Relaxed structures from a DFT study of interstitial O at the Ga core of the 90° Shockley partial in GaAs (F-43m)

They can include metastable forms and reference structures, such as a clean host or a free molecule. Learned potentials proposed many of the starting structures, and made any amorphous part.

The defect in the dipole's cell (As288Ga288O), relaxed in r2SCAN:
577
Lattice="19.6274 -19.6999 0.0151 21.968 19.6999 -0.0305 0 0 16.0337" pbc="T T T"
As 20.435 -16.83 0.037
Ga 22.717 -15.994 0.036
As 15.674 -13.55 0.029
As 22.614 -13.541 0.021
Ga 17.989 -12.723 0.027
Ga 24.886 -12.675 0.009
As 10.981 -10.274 0.03
As 17.963 -10.26 0.014
Ga 13.312 -9.443 0.008
Ga 20.28 -9.44 0.009
As 20.317 -6.98 0
Ga 29.465 -6.241 -0.001
Ga 8.625 -6.115 0.021
As 36.191 -3.735 0.028
As 8.555 -3.629 0.021
Ga 3.827 -2.868 0.033
As 38.168 -0.433 0.015
Ga 1.136 0.415 0.048
Ga 13.991 0.591 0.008
As 35.431 2.802 0.026
As 7.609 2.952 0.009
Ga 37.733 3.684 0.018
As 30.603 6.089 0.022
As 16.685 6.171 -0.01
As 23.585 6.163 -0.011
Ga 32.944 6.928 0.016
Ga 18.991 6.989 -0.014
Ga 25.923 6.972 -0.005
As 19.015 9.437 -0.005
As 25.958 9.439 -0.002
Ga 14.432 10.233 0.011
Ga 21.319 10.264 -0.009
Ga 28.287 10.26 0.011
As 14.396 12.664 0.047
As 21.284 12.718 -0.005
As 28.271 12.737 0.001
Ga 16.668 13.525 0.002
Ga 23.589 13.541 -0.005
As 23.491 15.997 -0.005
Ga 18.827 16.815 0.003
Ga 31.746 -3 0.102
As 3.493 -0.415 0.113
Ga 35.803 0.325 0.087
Ga 8.033 0.536 0.138
Ga 30.599 3.597 0.06
O 12.052 0.359 0.289
As 32.223 -0.687 0.426
As 12.243 -3.612 1.89
As 28.746 -0.482 1.932
Ga 24.324 0.42 1.92
Ga 11.225 0.791 1.944
As 16.979 -16.832 2.041
Ga 19.273 -15.996 2.04
As 19.167 -13.541 2.027
As 26.037 -13.478 2.006
Ga 14.466 -12.768 2.035
Ga 21.465 -12.717 2.023
As 14.466 -10.28 2.02
As 21.432 -10.262 2.011
As 28.306 -10.238 1.984
Ga 30.619 -9.483 1.992
Ga 9.816 -9.417 2.035
Ga 16.796 -9.448 2.02
Ga 23.729 -9.43 2.008
As 30.611 -7.065 1.988
As 16.839 -6.976 2.016
As 23.757 -6.981 1.998
As 9.826 -6.917 2.027
Ga 19.174 -6.159 2.005
Ga 26.062 -6.172 1.99
Ga 12.176 -6.106 1.958
As 5.053 -3.662 2.041
As 19.3 -3.697 2.003
As 26.15 -3.722 1.983
Ga 21.639 -2.86 1.987
Ga 28.457 -2.933 1.978
Ga 14.662 -2.841 1.966
Ga 35.096 -2.834 2.041
As 15.052 -0.395 1.98
As 21.957 -0.412 1.97
Ga 17.408 0.422 1.976
Ga 39.301 0.41 2.006
As 4.241 2.878 2.026
As 17.688 2.869 1.985
As 24.635 2.868 1.973
As 10.867 3.134 1.971
Ga 34.179 3.524 2.043
Ga 20.011 3.703 1.983
Ga 27.019 3.653 1.98
Ga 6.473 3.794 2.014
Ga 13.216 3.816 1.994
As 34.105 6.043 2.015
As 27.09 6.128 1.991
As 13.255 6.236 1.994
As 20.119 6.158 1.99
Ga 29.443 6.923 2.033
Ga 8.691 7.039 1.956
Ga 15.569 6.994 1.999
Ga 22.436 6.989 1.991
As 15.575 9.427 2.01
As 22.474 9.447 1.996
As 29.462 9.417 2.015
Ga 17.867 10.258 1.998
Ga 24.793 10.271 1.999
As 17.827 12.702 1.999
As 24.773 12.735 2.001
Ga 20.116 13.531 1.998
Ga 27.092 13.57 2.008
As 20.011 15.978 1.994
Ga 22.291 16.813 1.995
As 21.998 19.27 2.004
Ga 32.888 -6.225 2.08
As 32.857 -3.805 2.126
Ga 7.372 -2.784 2.066
As 34.643 -0.448 2.074
Ga 4.692 0.438 2.089
As 31.726 2.726 2.09
As 7.12 -0.317 2.23
Ga 31.059 0.322 2.265
Ga 11.123 -2.877 3.945
As 11.756 -0.458 3.897
Ga 27.642 0.386 3.896
Ga 35.96 0.375 3.907
As 20.438 -16.829 4.043
Ga 22.72 -15.992 4.049
As 15.689 -13.546 4.033
As 22.615 -13.542 4.029
Ga 18 -12.721 4.029
Ga 24.896 -12.702 4.028
As 10.98 -10.279 4.034
As 17.972 -10.261 4.019
As 24.861 -10.261 4.011
Ga 27.155 -9.46 3.995
Ga 13.303 -9.416 4.015
Ga 20.286 -9.441 4.015
As 20.323 -6.984 4.005
As 27.158 -7.032 3.992
As 13.324 -6.922 3.996
Ga 29.469 -6.312 3.988
Ga 22.635 -6.151 4
Ga 15.676 -6.124 4.012
Ga 8.662 -6.044 4.04
As 29.472 -3.904 3.966
As 22.751 -3.698 3.99
As 36.244 -3.74 4.012
As 15.769 -3.648 4.013
Ga 3.797 -2.877 4.034
Ga 18.151 -2.854 3.997
Ga 25.068 -2.876 3.984
As 3.485 -0.418 4.037
As 18.453 -0.405 4.018
As 25.333 -0.426 3.964
As 38.289 -0.432 4.045
Ga 1.153 0.418 4.02
Ga 14.07 0.443 4.044
Ga 20.825 0.425 3.98
As 28.153 2.813 4.004
As 35.459 2.823 4.04
As 14.278 2.895 3.979
As 21.137 2.873 3.982
As 7.546 3.013 4.039
Ga 16.59 3.705 3.994
Ga 23.483 3.7 3.976
Ga 37.756 3.694 4.012
As 16.678 6.153 4.001
As 23.59 6.162 3.988
As 9.827 6.306 3.976
Ga 32.944 6.92 4.014
Ga 12.136 7.041 4.005
Ga 18.984 6.977 3.995
Ga 25.927 6.977 3.99
As 19.01 9.426 3.997
As 25.967 9.449 3.999
As 12.134 9.461 3.997
Ga 14.441 10.232 4.018
Ga 21.313 10.257 4.001
Ga 28.3 10.281 4.01
As 14.423 12.657 4.039
As 21.277 12.71 4.002
As 28.3 12.768 4.008
Ga 16.693 13.521 4.01
Ga 23.579 13.533 4.003
As 23.471 15.987 4.001
Ga 18.878 16.814 4.011
As 8.666 -3.529 4.053
Ga 31.702 -3.033 4.145
Ga 30.595 3.565 4.087
Ga 9.784 3.903 4.053
As 30.602 6.067 4.057
Ga 8.074 0.633 4.356
As 31.229 -0.631 4.626
Ga 10.268 0.627 5.476
As 28.908 -0.605 5.729
Ga 28.448 -2.997 5.948
As 34.897 -0.454 5.936
As 19.166 -13.541 6.038
As 26.034 -13.487 6.045
Ga 14.509 -12.721 6.032
Ga 21.465 -12.718 6.035
As 21.432 -10.262 6.021
As 14.485 -10.25 6.016
As 28.303 -10.223 6.008
Ga 30.613 -9.459 6.019
Ga 9.815 -9.419 6.036
Ga 16.811 -9.433 6.018
Ga 23.729 -9.429 6.013
As 16.849 -6.969 6.003
As 23.757 -6.982 6.005
As 30.612 -7.034 6.015
As 9.824 -6.923 6.04
Ga 19.181 -6.155 6.004
Ga 26.064 -6.185 5.998
Ga 12.17 -6.089 6.02
As 4.998 -3.709 6.035
As 19.304 -3.697 5.99
As 26.142 -3.742 5.99
As 12.225 -3.595 6.025
Ga 21.639 -2.861 5.99
Ga 35.11 -2.916 6.009
Ga 7.292 -2.82 6.049
Ga 14.635 -2.796 6.04
As 21.942 -0.413 5.979
Ga 17.327 0.426 6.047
Ga 24.268 0.438 5.967
Ga 39.379 0.424 6.027
As 4.217 2.879 6.048
As 17.693 2.87 5.998
As 24.612 2.88 5.987
As 10.936 2.952 5.951
Ga 20.015 3.697 5.989
Ga 26.983 3.689 5.977
Ga 34.263 3.674 6.037
Ga 13.223 3.753 5.996
As 34.157 6.141 6.023
As 13.257 6.189 5.99
As 20.12 6.155 5.998
As 27.075 6.152 6.001
Ga 29.427 6.948 6.03
Ga 15.559 6.985 6.007
Ga 22.438 6.978 5.995
Ga 8.686 7.052 5.999
As 15.576 9.421 6.018
As 22.469 9.435 6.003
As 29.455 9.431 6.019
Ga 17.873 10.243 6.004
Ga 24.786 10.25 6.005
As 17.843 12.684 6.003
As 24.752 12.71 6.007
Ga 20.128 13.529 6.013
Ga 27.065 13.535 6.009
As 20.031 15.978 6.015
Ga 22.31 16.819 6.018
As 22.08 19.283 6.036
As 16.979 -16.83 6.054
Ga 19.276 -15.998 6.052
Ga 32.912 -6.258 6.06
As 32.886 -3.831 6.106
As 6.748 -0.405 6.13
Ga 4.469 0.418 6.093
As 31.93 2.8 6.111
Ga 6.465 3.774 6.064
As 14.933 -0.34 6.172
Ga 32.631 0.411 6.337
As 10.161 -0.407 7.713
Ga 27.873 0.406 7.83
Ga 10.807 -2.8 7.929
As 25.468 -0.415 7.905
Ga 35.952 0.369 7.941
As 15.681 -13.545 8.044
As 22.619 -13.532 8.042
Ga 17.997 -12.72 8.041
Ga 24.893 -12.662 8.033
As 10.979 -10.267 8.046
As 17.968 -10.257 8.027
As 24.874 -10.222 8.021
Ga 13.312 -9.441 8.022
Ga 20.284 -9.436 8.024
Ga 27.175 -9.409 8.011
As 13.356 -6.965 7.997
As 20.32 -6.976 8.012
As 27.202 -6.97 8.007
Ga 15.699 -6.154 8.009
Ga 29.512 -6.185 8.013
Ga 8.591 -6.137 8.043
Ga 22.636 -6.146 8.007
As 36.239 -3.782 8.009
As 15.826 -3.693 7.994
As 22.756 -3.688 7.995
As 29.57 -3.734 7.994
Ga 18.185 -2.871 7.999
Ga 25.078 -2.856 7.981
As 18.531 -0.426 7.988
As 38.27 -0.434 8.022
Ga 20.85 0.428 7.978
As 28.184 2.847 7.956
As 35.455 2.813 8.04
As 7.622 2.888 8.027
As 21.138 2.876 7.997
As 14.366 3.011 8.004
Ga 23.476 3.708 7.993
Ga 37.763 3.694 8.033
Ga 9.857 3.797 7.965
Ga 16.648 3.77 8.003
As 30.602 6.089 8.03
As 9.835 6.225 7.976
As 16.713 6.2 8.008
As 23.581 6.162 8.004
Ga 32.94 6.939 8.021
Ga 12.133 7.005 7.992
Ga 19.009 7.006 8.006
Ga 25.916 6.967 8.009
As 12.135 9.428 7.993
As 19.024 9.449 8.013
As 25.947 9.429 8.014
Ga 14.435 10.224 8.024
Ga 28.274 10.245 8.025
Ga 21.326 10.266 8.012
As 21.287 12.716 8.019
As 28.245 12.712 8.018
Ga 16.697 13.482 8.006
Ga 23.589 13.535 8.019
As 23.485 15.988 8.025
Ga 18.865 16.801 8.018
As 20.433 -16.829 8.064
Ga 22.709 -15.988 8.06
As 8.501 -3.677 8.05
Ga 3.815 -2.876 8.06
As 3.485 -0.423 8.147
Ga 1.158 0.418 8.105
Ga 7.88 0.408 8.119
Ga 30.603 3.596 8.058
As 14.411 12.656 8.056
Ga 31.89 -3.009 8.169
Ga 13.88 0.633 8.246
As 32.455 -0.623 8.643
Ga 11.652 0.622 9.306
As 34.703 -0.608 9.804
As 12.246 -3.591 9.866
As 28.752 -0.467 9.901
Ga 24.323 0.426 9.928
As 10.972 2.935 9.929
As 19.166 -13.538 10.047
As 26.039 -13.495 10.018
Ga 14.467 -12.768 10.046
Ga 21.465 -12.713 10.042
As 14.466 -10.283 10.032
As 21.433 -10.258 10.028
As 28.302 -10.245 10.005
Ga 16.797 -9.451 10.031
Ga 30.612 -9.491 10.006
Ga 23.731 -9.421 10.024
As 30.605 -7.072 10.005
As 16.841 -6.981 10.022
As 23.762 -6.971 10.012
As 9.83 -6.913 10.038
Ga 19.174 -6.16 10.017
Ga 26.068 -6.157 10.004
Ga 12.177 -6.078 9.962
As 19.303 -3.698 10.01
As 26.158 -3.706 9.989
Ga 35.111 -3.022 10.028
Ga 21.64 -2.856 9.996
Ga 28.469 -2.923 9.99
Ga 14.683 -2.819 9.975
As 15.22 -0.406 10.009
As 21.965 -0.409 9.976
Ga 17.505 0.421 10.013
As 4.234 2.872 10.044
As 17.718 2.876 10.004
As 24.633 2.872 9.987
Ga 34.154 3.549 10.032
Ga 20.025 3.709 10.006
Ga 27.017 3.655 9.994
Ga 6.475 3.767 9.995
Ga 13.21 3.838 9.975
As 27.089 6.129 10.006
As 34.099 6.057 10.02
As 20.128 6.163 10.011
As 13.273 6.25 10.008
Ga 29.439 6.93 10.041
Ga 8.692 7.029 9.971
Ga 15.579 7.002 10.012
Ga 22.442 6.988 10.012
As 15.584 9.431 10.026
As 22.474 9.444 10.019
As 29.462 9.421 10.027
Ga 17.875 10.259 10.021
Ga 24.791 10.264 10.02
As 17.833 12.702 10.028
As 24.765 12.724 10.025
Ga 20.121 13.529 10.024
Ga 27.082 13.555 10.029
As 20.012 15.979 10.028
Ga 22.293 16.815 10.027
As 16.985 -16.827 10.065
Ga 19.282 -15.992 10.066
Ga 9.816 -9.409 10.051
Ga 32.896 -6.298 10.102
As 5.032 -3.683 10.066
Ga 7.344 -2.81 10.097
Ga 4.651 0.427 10.131
Ga 39.293 0.419 10.053
As 31.701 2.758 10.114
As 21.997 19.273 10.06
As 32.861 -3.878 10.195
As 7.02 -0.356 10.252
Ga 31.024 0.366 10.34
As 11.8 -0.39 11.597
Ga 11.191 -2.776 11.918
Ga 27.656 0.38 11.905
Ga 9.846 3.818 11.945
As 15.671 -13.558 12.05
As 22.613 -13.545 12.048
Ga 17.988 -12.73 12.047
Ga 24.895 -12.707 12.031
As 10.981 -10.278 12.048
As 17.965 -10.268 12.035
As 24.857 -10.266 12.024
Ga 27.15 -9.463 12.009
Ga 13.304 -9.418 12.026
Ga 20.28 -9.444 12.03
As 20.319 -6.985 12.02
As 27.15 -7.035 12.007
As 13.331 -6.928 11.992
Ga 29.462 -6.324 12.007
Ga 22.631 -6.15 12.013
Ga 15.685 -6.138 12.022
Ga 8.678 -6.024 12.048
As 29.452 -3.915 11.98
As 15.792 -3.67 12.009
As 22.747 -3.696 12
Ga 18.17 -2.86 12.013
Ga 25.063 -2.87 11.99
As 18.535 -0.416 12.046
As 25.338 -0.42 11.97
As 38.082 -0.434 11.987
Ga 14.078 0.413 11.977
Ga 20.88 0.425 12.013
Ga 35.682 0.39 11.998
As 28.147 2.814 12.021
As 35.41 2.842 12.031
As 14.29 2.88 11.956
As 21.149 2.876 12.007
As 7.569 3.009 12.021
Ga 16.587 3.701 11.997
Ga 23.491 3.702 12
Ga 37.745 3.68 12.025
As 9.845 6.243 11.963
As 16.684 6.151 12.014
As 23.597 6.163 12.01
Ga 32.94 6.924 12.032
Ga 12.133 7.037 12.002
Ga 18.985 6.979 12.014
Ga 25.934 6.978 12.011
As 19.011 9.43 12.023
As 25.974 9.45 12.018
As 12.128 9.455 12.011
Ga 14.441 10.207 12.037
Ga 21.313 10.259 12.022
Ga 28.306 10.286 12.027
As 21.276 12.712 12.029
As 28.314 12.775 12.023
Ga 16.682 13.506 12.039
Ga 23.58 13.534 12.027
As 23.471 15.989 12.031
Ga 18.842 16.815 12.025
As 20.441 -16.831 12.07
Ga 22.724 -15.996 12.063
As 36.216 -3.748 12.073
As 8.713 -3.509 12.053
Ga 3.799 -2.877 12.061
As 3.499 -0.418 12.111
Ga 1.152 0.415 12.082
Ga 30.571 3.604 12.113
As 30.592 6.092 12.07
As 14.42 12.626 12.073
Ga 31.674 -3.047 12.185
Ga 8.062 0.624 12.286
As 31.143 -0.644 12.603
Ga 10.329 0.635 13.19
As 28.869 -0.638 13.756
As 10.938 2.922 13.928
Ga 13.211 3.75 13.942
Ga 21.455 -12.726 14.049
As 14.481 -10.252 14.032
As 21.421 -10.27 14.038
As 28.302 -10.247 14.012
Ga 30.607 -9.473 14.031
Ga 16.809 -9.438 14.037
Ga 23.719 -9.44 14.026
As 30.594 -7.055 14.035
As 16.849 -6.974 14.022
As 23.742 -6.993 14.019
As 9.836 -6.919 14.048
Ga 19.182 -6.159 14.024
Ga 26.048 -6.198 14.013
Ga 12.186 -6.104 14.015
As 26.107 -3.755 14
As 19.31 -3.701 14.012
As 12.258 -3.615 13.992
Ga 28.411 -3.035 13.97
Ga 14.661 -2.854 14.036
Ga 21.647 -2.863 14.011
Ga 7.34 -2.821 14.041
As 34.719 -0.451 14.041
As 21.969 -0.416 14.019
Ga 17.383 0.424 14.04
Ga 24.298 0.431 14.001
Ga 39.221 0.406 14.023
As 17.684 2.869 14.012
As 24.619 2.877 14.011
Ga 20.013 3.697 14.01
Ga 26.986 3.683 14.005
Ga 6.475 3.785 14.031
As 27.08 6.149 14.022
As 34.15 6.134 14.038
As 13.254 6.186 13.992
As 20.121 6.154 14.016
Ga 8.698 7.025 13.973
Ga 15.558 6.977 14.016
Ga 22.44 6.979 14.014
As 15.573 9.413 14.042
As 22.474 9.437 14.022
As 29.459 9.438 14.039
Ga 17.865 10.249 14.027
Ga 24.793 10.257 14.022
As 17.827 12.695 14.04
As 24.767 12.719 14.025
Ga 20.112 13.539 14.03
Ga 27.084 13.547 14.022
As 20.005 15.993 14.034
Ga 22.288 16.825 14.032
As 21.973 19.282 14.034
As 16.955 -16.834 14.067
Ga 19.262 -16.007 14.066
As 19.153 -13.549 14.056
As 26.038 -13.485 14.05
Ga 14.501 -12.724 14.054
Ga 9.82 -9.419 14.055
Ga 32.891 -6.277 14.079
As 32.837 -3.862 14.135
As 5.03 -3.692 14.051
Ga 35.04 -2.901 14.062
As 15 -0.402 14.065
Ga 4.56 0.422 14.144
As 31.886 2.833 14.115
As 4.237 2.875 14.06
Ga 34.227 3.664 14.071
Ga 29.428 6.955 14.058
As 6.898 -0.386 14.197
Ga 32.388 0.422 14.366
As 10.494 -0.417 15.521
Ga 10.918 -2.866 15.941
As 25.489 -0.425 15.941
Ga 27.898 0.392 15.881
Ga 9.838 3.829 15.899
As 24.859 -10.241 16.034
Ga 27.159 -9.445 16.017
As 13.355 -6.964 16.013
As 27.165 -7.014 16.02
Ga 15.701 -6.161 16.032
Ga 22.634 -6.152 16.028
As 29.481 -3.819 16.007
As 15.827 -3.698 16.021
As 22.754 -3.693 16.019
Ga 18.189 -2.876 16.021
Ga 25.078 -2.864 16.01
As 18.511 -0.428 16.02
Ga 20.845 0.424 16.008
As 28.188 2.839 15.982
As 21.135 2.872 16.015
As 14.277 2.995 16.001
Ga 16.608 3.732 16.017
Ga 23.478 3.706 16.014
As 9.841 6.246 15.98
Ga 12.143 7.006 15.997
As 12.135 9.428 16.01
